Computed values

At the SevenNet-l3i5 (machine-learned potential) level, rhombohedral ScIn2AlO6 (#146) shows an arithmetic mean of the Voigt and Reuss shear moduli of 73.62 GPa, a Hill Young's modulus E_H of 192.9 GPa, an elastic constant C11 of 295.6 GPa, an elastic constant C12 of 143.1 GPa, an elastic constant C13 of 105.8 GPa and an elastic constant C33 of 239.0 GPa. At the GFN1-xTB (tight binding) level, trigonal silicon carbide (#156) shows an arithmetic mean of the Voigt and Reuss shear moduli of 127.1 GPa, a Hill Young's modulus E_H of 314.9 GPa, an elastic constant C11 of 387.0 GPa, an elastic constant C12 of 118.2 GPa, an elastic constant C13 of 84.98 GPa and an elastic constant C33 of 455.4 GPa. Measurements on SiC (phase not stated) find a Young's modulus of 420 GPa (297 K, CVD). Measurements on SiC (α, P63mc) find a shear modulus of 197 GPa. At the MACE-MPA-0 (machine-learned potential) level, FeCo2Ni (Cmmm) shows an arithmetic mean of the Voigt and Reuss shear moduli of 68.15 GPa, a Hill Young's modulus E_H of 180.4 GPa, an isotropic Poisson ratio (VRH) of 0.323, a polycrystalline longitudinal elastic wave velocity v_l of 5.505 km s⁻¹, a v_t (polycrystal) of 2.812 km s⁻¹ and a θ_D from elastic constants of 419.3 K. According to PET-OMat-S (machine-learned potential), rhombohedral InGaNSb (#160) has an arithmetic mean of the Voigt and Reuss shear moduli of 21.12 GPa, a Hill Young's modulus E_H of 56.68 GPa, an elastic constant C11 of 89.08 GPa, an elastic constant C12 of 49.56 GPa, an elastic constant C13 of 37.45 GPa and an elastic constant C33 of 110.4 GPa. According to DFT-PBEsol, InCuGa2O4 (P-6m2) has an arithmetic mean of the Voigt and Reuss shear moduli of 67.66 GPa, a Hill Young's modulus E_H of 177.1 GPa, an elastic constant C11 of 251.6 GPa, an elastic constant C12 of 88.10 GPa, an elastic constant C13 of 77.57 GPa and an elastic constant C33 of 427.0 GPa. According to rigid-ion Morse (force field), rhombohedral Mg3Al2O6 (#160) has an arithmetic mean of the Voigt and Reuss shear moduli of 31.09 GPa, a Hill Young's modulus E_H of 87.97 GPa, an elastic constant C11 of 216.4 GPa, an elastic constant C12 of 184.4 GPa, an elastic constant C13 of 113.7 GPa and an elastic constant C33 of 292.8 GPa. According to GFN1-xTB (tight binding), trigonal Ga3P2As (#156) (on the lattice of In3P2As) has an arithmetic mean of the Voigt and Reuss shear moduli of 25.70 GPa, a Hill Young's modulus E_H of 59.06 GPa, an elastic constant C11 of 63.53 GPa, an elastic constant C12 of 12.32 GPa, an elastic constant C13 of 8.37 GPa and an elastic constant C33 of 67.19 GPa. According to DFT-PBEsol, trigonal In2Ga3AlSb6 (#156) has an arithmetic mean of the Voigt and Reuss shear moduli of 24.86 GPa, a Hill Young's modulus E_H of 63.40 GPa, an elastic constant C11 of 82.52 GPa, an elastic constant C12 of 33.11 GPa, an elastic constant C13 of 23.31 GPa and an elastic constant C33 of 99.25 GPa.